W replacing Hf neighboring a vacant Hf site in baddeleyite-type hafnium oxide (charge -1, spin 1/2, about C1 symmetry, nucleus: Hf with 7 O at 2.05 to 2.21 Å, 2.11 Å from the atom with the most spin) was studied in r2SCAN on HSE06 geometries (remark: this charge is never the stable one; the isotropic part lacks core polarization), where its A_iso(¹⁷⁷Hf) equals -26.5 MHz and its axial part (A∥ − A_iso)/2 of the ¹⁷⁷Hf hyperfine tensor equals -0.52 MHz.